DFT results

formula & case & theory & Σq_IAO(outer H2O) [e] \\
\hline
water-solvated [Ce(C$_2$H$_4$NO$_2$)$_3$(H$_2$O)$_3$] complex & tricapped trigonal prismatic, doublet, ligand bound by 3 amine N and 3 carboxyl O; ligand, in any protonation state: glycinate & ωB97M-V/SMD//B3LYP-D4 with 12 explicit outer waters & -0.28 \\
monocation [Co(C$_2$H$_3$O$_2$)$_2$(H$_2$O)$_4$]⁺ in water solution & octahedral, singlet, ligand bound by 2 carboxyl O; ligand, in any protonation state: acetate & ωB97M-V/SMD//B3LYP-D4 with 12 explicit outer waters & 0.39 \\